{"formula": "(0 0 1) Ba2PtAg surface", "sg": "P21/m", "xc": "r2SCAN", "γ_surf [J/m²]": 0.42}
{"formula": "zvyagintsevite (Pd3Pb)", "case": "(2 2 1) surface", "xc": "r²SCAN+rVV10", "γ_surf [J/m²]": 1.57}
{"formula": "(0 0 1) Cs2Zr11NbTe8 surface", "sg": "P4mm", "case": "alternative termination", "xc": "r2SCAN", "γ_surf [J/m²]": 0.28}
{"formula": "(1 0 0) CrBe3 surface", "sg": "Pm-3m", "case": "spin polarization neglected", "xc": "PBE", "γ_surf [J/m²]": 3.16}
{"formula": "(10-10) ZnAl2Rh2O7 surface", "sg": "P63mc", "xc": "r2SCAN", "γ_surf [J/m²]": 2.18}
{"formula": "(0 0 1) Cs2SnO2 surface", "sg": "P21/m", "xc": "vdW-DF-cx", "γ_surf [J/m²]": 0.20}
{"formula": "C49 TiSi2", "sg": "Cmcm", "case": "(111) surface", "xc": "PBE", "γ_surf [J/m²]": 1.62}
{"formula": "(01-11) TcPt3B surface", "sg": "P3m1", "xc": "r2SCAN", "γ_surf [J/m²]": 1.72}
{"formula": "(11-20) RhB surface", "sg": "P-6m2", "xc": "r²SCAN+rVV10", "γ_surf [J/m²]": 2.44}
{"formula": "(3 3 1) LuAuBi surface", "sg": "F-43m", "xc": "r²SCAN+rVV10", "γ_surf [J/m²]": 0.68}
{"formula": "(0 0 1) NaHf4P5 surface", "sg": "I4/m", "xc": "r2SCAN", "γ_surf [J/m²]": 0.69}
{"formula": "(0001) Cs2Rh3Pb5 surface", "sg": "R-3m", "xc": "PBE", "γ_surf [J/m²]": 0.03}
{"formula": "(1 1 0) Y2NiCu surface", "sg": "Pm-3m", "case": "spin polarization neglected", "xc": "r2SCAN", "γ_surf [J/m²]": 1.14}
{"formula": "(0 0 1) Sc2RuIn surface", "sg": "P4/mmm", "xc": "r²SCAN+rVV10", "γ_surf [J/m²]": 1.34}
{"formula": "(1 1 1) ThTl3 surface", "sg": "Pm-3m", "xc": "r2SCAN", "γ_surf [J/m²]": 0.71}
{"formula": "(0001) LiTlO2 surface", "sg": "R-3m", "xc": "r²SCAN+rVV10", "γ_surf [J/m²]": 0.77}